Computed values

tetragonal Zr5MoRu4 [P4/mmm, #123] / DFT-r2SCAN / resistivity–mean free path product along the worst axis 28.2 ×10⁻¹⁶ Ω m²
tetragonal YRh4Zn8 [I4/mmm, #139] / DFT-r2SCAN / resistivity–mean free path product along the worst axis 30.3 ×10⁻¹⁶ Ω m²